Simulation summary

When a random distribution of Hf on the Si sublattice of Hf2Si [#140] (defect-to-lattice-site ratio 6.2:100, corresponding to 19% of the silicon positions) is calculated with DFT-PBEsol, the atomic RMSD from ideal lattice sites is 0.11 Å and the largest principal strain against the perfect crystal at equal volume (in any cell, uncertain by up to 2 points) is 1.9 %.
We ran DFT-PBEsol on a random distribution of tantalum vacancies in Ta2N [#164] (defect-to-lattice-site ratio 3.0:100, corresponding to 5% of the tantalum positions) and found that its atomic RMSD from ideal lattice sites is 0.05 Å and its largest principal strain against the perfect crystal at equal volume (in any cell, uncertain by up to 2 points) is 0.6 %.
When a random distribution of O on the N sublattice of TiN [#225] (defect-to-lattice-site ratio 5.8:100, corresponding to 12% of the nitrogen positions) is calculated with DFT-PBEsol, the atomic RMSD from ideal lattice sites is 0.05 Å and the largest principal strain against the perfect crystal at equal volume (in any cell, uncertain by up to 2 points) is 0.1 %.
When oxygen atoms inserted at random interstitial positions in W [#229] (3.0 for every 100 atomic sites of the perfect crystal) is calculated with DFT-PBEsol, the atomic RMSD from ideal lattice sites is 0.08 Å, the largest principal strain against the perfect crystal at equal volume (in any cell, uncertain by up to 2 points) is 0.4 % and the average interstitial–W coordination number is 4.1.
When a random distribution of Al on the Ta sublattice of Al3Ta [#139] (D0_22 phase, defects on 25% of Ta sites, or 6.2 per 100 total sites) is calculated with DFT-PBEsol, the atomic RMSD from ideal lattice sites is 0.07 Å and the largest principal strain against the perfect crystal at equal volume (in any cell, uncertain by up to 2 points) is 1.9 %.
We ran DFT-PBEsol on a random distribution of Si on the Ti sublattice of TiSi [#62] (defect-to-lattice-site ratio 6.2:100, corresponding to 12% of the titanium positions) (remark: many defects may have changed form on relaxing) and found that its atomic RMSD from ideal lattice sites is 0.29 Å and its largest principal strain against the perfect crystal at equal volume (in any cell, uncertain by up to 2 points) is 1.1 %.
We ran DFT-PBEsol on a random distribution of Ge on the Si sublattice of CoSi [#198] (defect-to-lattice-site ratio 6.2:100, corresponding to 12% of the silicon positions) and found that its atomic RMSD from ideal lattice sites is 0.03 Å and its largest principal strain against the perfect crystal at equal volume (in any cell, uncertain by up to 2 points) is 0.1 %.
When antisite disorder in Al3Sc [Pm-3m] (long-range order parameter 0.00, where 1 is ordered and 0 random) is calculated with DFT-PBEsol (remark: the lattice partly rebuilt itself on relaxing; a cell changed shape, which a film might not allow), the atomic RMSD from ideal lattice sites is 0.52 Å and the largest principal strain against the perfect crystal at equal volume (in any cell, uncertain by up to 2 points) is 20.3 %.
We ran DFT-PBEsol on randomly placed Ru atoms on Ta sites in TaC [Fm-3m] (12.0 per 100 lattice sites, or 24% of the Ta sites) and found that its atomic RMSD from ideal lattice sites is 0.11 Å and its largest principal strain against the perfect crystal at equal volume (in any cell, uncertain by up to 2 points) is 0.5 %.
When a random distribution of silicon vacancies in IrSi [#62] (defect-to-lattice-site ratio 6.0:100, corresponding to 12% of the silicon positions) is calculated with DFT-PBEsol (remark: part may come from the host's own distortion; a cell changed shape, which a film might not allow), the atomic RMSD from ideal lattice sites is 0.13 Å and the largest principal strain against the perfect crystal at equal volume (in any cell, uncertain by up to 2 points) is 8.2 %.
When a random distribution of Si on the Hf sublattice of HfN [#225] (defect-to-lattice-site ratio 2.9:100, corresponding to 6% of the hafnium positions) is calculated with DFT-PBEsol, the atomic RMSD from ideal lattice sites is 0.10 Å and the largest principal strain against the perfect crystal at equal volume (in any cell, uncertain by up to 2 points) is 0.2 %.
When a random distribution of aluminum vacancies in Al6Re [#63] (defect-to-lattice-site ratio 6.1:100, corresponding to 7% of the aluminum positions) is calculated with DFT-PBEsol (remark: the perfect host distorts too; many defects may have changed form on relaxing; not fully relaxed), the atomic RMSD from ideal lattice sites is 0.41 Å and the largest principal strain against the perfect crystal at equal volume (in any cell, uncertain by up to 2 points) is 1.2 %.
When a random distribution of Cl on the Rh sublattice of RhAl [#221] (defect-to-lattice-site ratio 2.8:100, corresponding to 6% of the rhodium positions) is calculated with DFT-PBEsol (remark: many defects may have changed form on relaxing), the atomic RMSD from ideal lattice sites is 0.11 Å and the largest principal strain against the perfect crystal at equal volume (in any cell, uncertain by up to 2 points) is 0.6 %.
We ran DFT-PBEsol on randomly placed interstitial H atoms in Al [Fm-3m] (12.0 per 100 lattice sites) and found that its atomic RMSD from ideal lattice sites is 0.11 Å, its largest principal strain against the perfect crystal at equal volume (in any cell, uncertain by up to 2 points) is 1.3 % and its average interstitial–Al coordination number is 4.
We ran DFT-PBEsol on a random distribution of Si on the Pd sublattice of PdSi [#62] (defect-to-lattice-site ratio 6.2:100, corresponding to 12% of the palladium positions) (remark: a cell changed shape, which a film might not allow) and found that its atomic RMSD from ideal lattice sites is 0.15 Å and its largest principal strain against the perfect crystal at equal volume (in any cell, uncertain by up to 2 points) is 3.7 %.
We ran DFT-PBEsol on a random distribution of silicon vacancies in ZrSi2 [#63] (defect-to-lattice-site ratio 5.9:100, corresponding to 9% of the silicon positions) and found that its atomic RMSD from ideal lattice sites is 0.09 Å and its largest principal strain against the perfect crystal at equal volume (in any cell, uncertain by up to 2 points) is 0.6 %.
We ran DFT-PBEsol on anti-site disordering in CuAl2 [#140] (LRO parameter 0.74, ordered = 1, random = 0) and found that its atomic RMSD from ideal lattice sites is 0.22 Å and its largest principal strain against the perfect crystal at equal volume (in any cell, uncertain by up to 2 points) is 1.3 %.
We ran DFT-PBEsol on antisite disorder in Al3Nb [I4/mmm] (D022 structure, long-range order parameter 0.00, where 1 is ordered and 0 random) (remark: a cell changed shape, which a film might not allow) and found that its atomic RMSD from ideal lattice sites is 0.12 Å and its largest principal strain against the perfect crystal at equal volume (in any cell, uncertain by up to 2 points) is 8.2 %.
We ran DFT-PBEsol on oxygen atoms inserted at random interstitial positions in Ta [#229] (12.0 for every 100 atomic sites of the perfect crystal) and found that its atomic RMSD from ideal lattice sites is 0.20 Å, its largest principal strain against the perfect crystal at equal volume (in any cell, uncertain by up to 2 points) is 1.4 % and its average interstitial–Ta coordination number is 5.8.
We ran DFT-PBEsol on a random distribution of Ti on the Si sublattice of TiSi2 [#70] (defect-to-lattice-site ratio 11.9:100, corresponding to 18% of the silicon positions) (remark: a cell changed shape, which a film might not allow) and found that its atomic RMSD from ideal lattice sites is 0.19 Å and its largest principal strain against the perfect crystal at equal volume (in any cell, uncertain by up to 2 points) is 3.4 %.
When a random distribution of S on the Al sublattice of RuAl [#221] (defect-to-lattice-site ratio 11.8:100, corresponding to 24% of the aluminum positions) is calculated with DFT-PBEsol, the atomic RMSD from ideal lattice sites is 0.16 Å and the largest principal strain against the perfect crystal at equal volume (in any cell, uncertain by up to 2 points) is 2.0 %.
When randomly placed Ni atoms on Al sites in Ni2Al3 [P-3m1] (12.0 per 100 lattice sites, or 20% of the Al sites) is calculated with DFT-PBEsol, the atomic RMSD from ideal lattice sites is 0.12 Å and the largest principal strain against the perfect crystal at equal volume (in any cell, uncertain by up to 2 points) is 0.4 %.
When a random distribution of silicon vacancies in OsSi [#221] (defect-to-lattice-site ratio 6.1:100, corresponding to 12% of the silicon positions) is calculated with DFT-PBEsol, the atomic RMSD from ideal lattice sites is 0.07 Å and the largest principal strain against the perfect crystal at equal volume (in any cell, uncertain by up to 2 points) is 0.2 %.
We ran DFT-PBEsol on a random distribution of Os on the Al sublattice of Os2Al3 [#139] (10% of Al sites or 6.0 defects per 100 total sites, initial magnetic moments parallel) and found that its atomic RMSD from ideal lattice sites is 0.09 Å and its largest principal strain against the perfect crystal at equal volume (in any cell, uncertain by up to 2 points) is 1.7 %.